Simulation summary

When gaseous MoCpCl(CO)3 (name: tricarbonylchloro(cyclopentadienyl)molybdenum) is calculated with PBE0-D3(BJ)//ωB97X-D3(BJ) (remark: not checked against measurements), the ionization energy without geometry relaxation is 7.93 eV, the adiabatic ionisation energy is 7.50 eV, the electron affinity (vertical) is 0.80 eV, the electron affinity E(optimized neutral) − E(optimized anion) is 1.65 eV and the vertical detachment energy of the anion is 2.30 eV.
We ran B2GP-PLYP-D3(BJ)//ωB97X-D3(BJ) on gaseous As(SiH3)2 (name: bis(silyl)arsenic) (remark: not checked against measurements) and found that its ionization energy without geometry relaxation is 8.79 eV, its adiabatic ionisation energy to the rearranged cation is 7.90 eV, its electron affinity (vertical) is 1.89 eV, its electron affinity E(optimized neutral) − E(optimized anion) is 2.11 eV and its vertical detachment energy of the anion is 2.33 eV.
When gaseous Si(CF3)Cl3 (name: trichloro(trifluoromethyl)silane) is calculated with CCSD(T)//ωB97X-D3(BJ) (remark: not checked against measurements), the ionization energy without geometry relaxation is 12.25 eV, the adiabatic ionisation energy is 11.00 eV and the vertical detachment energy of the anion is 2.90 eV.
We ran B2GP-PLYP-D3(BJ)//ωB97X-D3(BJ) on gaseous Ge(vinyl)2 (name: divinylgermanium) (remark: not checked against measurements) and found that its ionization energy without geometry relaxation is 8.29 eV, its adiabatic ionisation energy is 7.80 eV, its electron affinity (vertical) is 0.74 eV, its electron affinity E(optimized neutral) − E(optimized anion) is 0.90 eV and its vertical detachment energy of the anion is 0.90 eV.